DFT results

Within DFT-r2SCAN, Er2CaS4 [Pnma] is found to have a bulk elastic modulus of 70 GPa.
VLiO2 [C2/m] was studied in r2SCAN+U, where its rigidity modulus equals 82.0 GPa, its Young's modulus (Y) equals 203 GPa, its negative ratio of transverse to axial strain equals 0.24, its crystallographic density Dx equals 4.17 g/cm^3, its B equals 128 GPa and its elastic anisotropy (universal index) equals 0.76. In the lab, VLiO2 (R-3m) shows a density of 4.4 g/cm³.
Within r2SCAN+rVV10, La4AsSeS2 [P2/m] is found to have a DOS at the Fermi level of 0.45 per eV per atom.
Within DFT-r2SCAN, AlV6Sb [Amm2] is found to have a Sb 5p orbital occupancy per atom of 3.7 and an occupied Sb 5p band centre relative to EF of -4.59 eV.
FeP4O12 [Pnma] was studied in r2SCAN+U, where its mean net atomic charge of Fe from Bader analysis equals 2.13 e, its mean net atomic charge of P from Bader analysis equals 3.89 e and its mean net atomic charge of O from Bader analysis equals -1.47 e.
Within DFT-r2SCAN, Rb3InO6H6 [R-3c] is found to have a mean Rb Bader volume of 25.8 Å^3, a mean In Bader volume of 11.8 Å^3, a mean O Bader volume of 17.7 Å^3 and a mean H Bader volume of 3.5 Å^3.
Mo2NbTa [Fm-3m] was studied in DFT-r2SCAN, where its absorptive part of the interband relative permittivity at 3 eV equals 22 and its absorptive part of the interband relative permittivity at 5 eV equals 18.
Within DFT-r2SCAN, GaIn5 [Cmmm] is found to have an unscreened Drude plasma frequency ħω_p of 9.87 eV, a lowest of the three principal unscreened plasma energies of 9.42 eV, an energy of the lowest-lying plasmon of 11.36 eV, a plasmonic FOM (−Re ε/Im ε) at 633 nm of 2.2, a solar energy absorption of an opaque layer of 10 % and a T_lum (film thickness 10 nm) of 13 %.
Within DFT-r2SCAN, BiInMg14 [P-6m2] is found to have an unscreened Drude plasma frequency ħω_p of 4.83 eV, a lowest of the three principal unscreened plasma energies of 4.62 eV, an energy of the lowest-lying plasmon of 11.26 eV, a plasmonic FOM (−Re ε/Im ε) at 633 nm of 1.8, a solar energy absorption of an opaque layer of 15 % and a T_lum (film thickness 10 nm) of 18 %.
Within DFT-r2SCAN, Ba3Gd2O7 [I4/mmm] is found to have a logarithmic volume derivative of the magnetic moment of 0.22 and a B of 94.7 GPa.
Within DFT-r2SCAN, Pu3CuLi4S8 [R-3m] is found to have an E_form of -1.57 eV/atom.
Within r2SCAN+rVV10, Bi12SnIr4 [Im-3] is found to have an E_form of -0.01 eV/atom.
Ti2ZnGa3 [Cmmm] was studied in DFT-r2SCAN, where its elastic constant C11 equals 221 GPa, its elastic constant C12 equals 66.4 GPa, its elastic constant C13 equals 83.3 GPa, its elastic constant C22 equals 218 GPa, its elastic constant C23 equals 70.1 GPa and its elastic constant C33 equals 198 GPa.
Within r2SCAN+U, CrPaRuO6 [P-31c] is found to have an in-plane electron effective mass m*ab of 5.4 m₀ and an electron effective mass me* along the c direction of 8.2 m₀.
Within DFT-r2SCAN, Ca3Be2TiSi2As6O20 [P-3c1] is found to have a r2SCAN gap without SOC of 2.94 eV.
Ni12Mn3Sb [P4/mmm] was studied in DFT-r2SCAN, where its electronic density of states N(EF) with SO coupling equals 0.50 per eV per atom.